Simulation summary

When Pb2SICl (Pnma) is calculated with r²SCAN+rVV10, the volume is 31.8 Å³/atom.

We ran HSE06 on CaAgBr3 (R-3c, rhombohedral) and found that its theoretical least direct gap is 4.44 eV.

When Tl6TeO12 (R-3, rhombohedral) is calculated with HSE06, the theoretical least direct gap is 0.81 eV.

When ScTeCl (Cmcm, orthorhombic) is calculated with vdW-DF3-opt2, the formation energy is -1.70 eV/atom.

When monoclinic arsenic telluride is calculated with optB86b-vdW, the density is 6.19 g/cm³ and the energy above competing phases is -11 meV/atom. In the lab, it shows a density of 6.25 g/cm³ (monoclinic).

We ran r²SCAN+rVV10 on Hg4TaCl6 (Cmcm) and found that its formation energy is -1.05 eV/atom.

We ran r²SCAN, of the electrons alone, at long wavelengths on Ca2SnGeTe4 (Cm) and found that its refractive index is 3.710 and its birefringence is 0.711.

When CrSnO2F (P4mm, tetragonal) is calculated with r²SCAN+rVV10, the largest atomic moment is 2.34 μB, the magnetisation is 0.00 T and the lead of parallel spins over the best other order is -20 meV per magnetic atom.

We ran r²SCAN+rVV10 on CsKAsP2 (Fmmm, orthorhombic) and found that its theoretical band gap is 0.54 eV.

We ran r²SCAN+rVV10 on CuSe3Cl (C2/m, monoclinic) and found that its net magnetic moment is 0.00 μB/atom.

We ran r²SCAN on VMoFe (I4mm, tetragonal) and found that its spin polarisation of the current is 0.0 %, its lowest plasma frequency of any direction is 3.06 eV, its highest plasma frequency of any direction is 3.48 eV, its resistivity times mean free path is 16.9 10⁻¹⁶ Ω m², its resistivity times mean free path, along the best axis is 16.3 10⁻¹⁶ Ω m² and its resistivity times mean free path, along the worst axis is 17.2 10⁻¹⁶ Ω m².

We ran a calculation of effective masses (r²SCAN on HSE06+D3's structure, without spin-orbit coupling) on indium selenide chloride (InSeCl) (Pmmn, orthorhombic) (remark: or more) and found that its hole mass in the heaviest direction is 50 mₑ.